Computed values

Q: What does DFT-r2SCAN give for As2CaO8Sn(11-2) in C2/m (top layer O, then O, from the bulk band edges)?
A: The CBM depth below vacuum is 4.7 eV.

Task: estimate the r2SCAN+rVV10 result for the (111) surface of Ba3P2 in Ia-3 (ending in 3 Ba over 3 Ba and 3 Ba, from the bulk band edges).
Answer: CBM depth below vacuum 1.3 eV

Q: What does r2SCAN+rVV10 give for Cl6HoNa3(10-1) in P2_1/c (top layer Cl, then Cl and Cl, from the bulk band edges) (remark: 4f levels left out)?
A: The CBM depth below vacuum is 2.3 eV.

Task: estimate the DFT-r2SCAN result for a (100)-oriented surface of C5A3 (Al6Ca5O14) (top layer CaAl2O4, then 2 O, from the bulk band edges).
Answer: CBM depth below vacuum 1.9 eV

Task: estimate the r2SCAN+rVV10 result for Br5KPb2(001) in I4/mcm (top layer half a layer of K, then 2 Br, from the bulk band edges).
Answer: CBM depth below vacuum 2.5 eV

Task: estimate the DFT-HSE06 result for the (001) surface of Sr2VN3 in C2/c (ending in N over Sr, from the bulk band edges).
Answer: CBM depth below vacuum 1.9 eV

Task: estimate the DFT-r2SCAN result for the (100) surface of Ba2SmNbO6 in Fm-3m (ending in SmNbO4 over O, from the bulk band edges) (remark: 4f levels left out).
Answer: CBM depth below vacuum 1.7 eV

Q: What does DFT-r2SCAN give for the (111) surface of LiSCN in Pnma (ending in S (out of LiS) over LiN, S, C, C and LiN, from the bulk band edges)?
A: The CBM depth below vacuum is 2.1 eV.

Task: estimate the DFT-r2SCAN result for CuS3Ta(102) in Pnma (top layer S, then S, from the bulk band edges).
Answer: CBM depth below vacuum 5.2 eV

Task: estimate the r2SCAN+U result for huntite-type B4Fe3O12Tb(11-23) (top layer half a layer of O, then half a layer of Fe, B, 2 O, 2 O (out of 3 O), half a layer of B, Fe, 2 O, 2 O, B (out of BO) and 2 Fe, from the bulk band edges) (remark: 4f levels left out).
Answer: CBM depth below vacuum 4.5 eV

Q: What does DFT-HSE06 give for zircon-type HfO4Si(110) (top layer 2 O, then HfSi, from the bulk band edges)?
A: The CBM depth below vacuum is 2.2 eV.

Task: estimate the DFT-HSE06 result for ordered W0.875Mo0.125Se2(0001) in P-6m2 (top layer 4 Se, then 4 W, from the bulk band edges).
Answer: CBM depth below vacuum 3.7 eV

Q: What does DFT-HSE06 give for H7Mg3Mn(10-10) in P6_3/mmc (top layer Mg2H3, then 4 H, from the bulk band edges)?
A: The CBM depth below vacuum is 0.9 eV.

Task: estimate the DFT-HSE06 result for ordered CuIn0.5Al0.5Se2(101) in I-4 (top layer Cu, then Se, from the bulk band edges).
Answer: CBM depth below vacuum 4.3 eV

Q: What does DFT-r2SCAN give for Ca3InN3(010) in Cmcm (top layer Ca, then Ca2N3, from the bulk band edges)?
A: The CBM depth below vacuum is 2.9 eV.

Q: What does DFT-HSE06 give for Cr2K2O8Sr(0001) in R-3m (top layer K, then 3 O, from the bulk band edges)?
A: The CBM depth below vacuum is 1.7 eV.